Calculated properties

Fe11O16 [Pm, #6]
functional: HSE
energy of formation: -1.69 eV per atom

Ti2PN [P4/nmm]
functional: r2SCAN+rVV10
energy of formation: -1.35 eV per atom

LaFeGeSi [Cmcm]
functional: r²SCAN
energy of formation: -0.54 eV per atom

AcInTe2 [I41/amd, #141]
functional: rev-vdW-DF2
energy of formation: -1.04 eV per atom

GeSbAsSe5 [C2]
functional: r2SCAN+rVV10
energy of formation: -0.23 eV per atom

Au2HgAs2 [C2/m, #12]
functional: r2SCAN+rVV10
energy of formation: -0.04 eV per atom

MoP2 [P63/mmc], no spin
functional: r2SCAN+rVV10
energy of formation: -0.53 eV per atom

CrAgGe2 [Pbcm, #57]
functional: r²SCAN
energy of formation: 0.18 eV per atom

Ag4WO5 [I-4]
functional: HSE
energy of formation: -0.89 eV per atom

FeCo [R-3m, #166]
functional: r²SCAN
energy of formation: 0.01 eV per atom

triiron tetraoxide [Pm, #6]
functional: r2SCAN+U
energy of formation: -1.64 eV per atom
observed: Fe3O4 (magnetite, Fd-3m): formation enthalpy -1117.1 kJ/mol (298 K)

Sc4AlN5 [Pmn21]
functional: r²SCAN
energy of formation: -2.04 eV per atom

barium aluminum borate difluoride [P-62c, #190]
functional: r²SCAN
energy of formation: -3.45 eV per atom

BiNbO5 [P2]
functional: r2SCAN+rVV10
energy of formation: -1.99 eV per atom

TaGaC [P3m1, #156]
functional: r²SCAN
energy of formation: -0.27 eV per atom

K4CdP2 [R-3m]
functional: r²SCAN
energy of formation: -0.48 eV per atom

Y2ZrGeTe6 [C2/m, #12]
functional: r2SCAN+rVV10
energy of formation: -1.10 eV per atom

FeSi2 [P4/mmm]
functional: OFR2
energy of formation: -0.33 eV per atom
observed: formation enthalpy -77.8 kJ/mol (tetragonal)

Ba5Nb5O14 [P2/m]
functional: r²SCAN
energy of formation: -2.97 eV per atom

V3(PO4)2 [Cmce]
functional: r2SCAN+U
energy of formation: -2.45 eV per atom

Cu2HfO3 [P4/nmm, #129]
functional: r²SCAN
energy of formation: -1.88 eV per atom

Ni2In2O5 [C2/c, #15]
functional: r2SCAN+U
energy of formation: -1.55 eV per atom

Sc2Mn2CoGa [C2/m, #12]
functional: r²SCAN
energy of formation: -0.34 eV per atom

MgHfZn2 [R3m, #160]
functional: r²SCAN
energy of formation: -0.14 eV per atom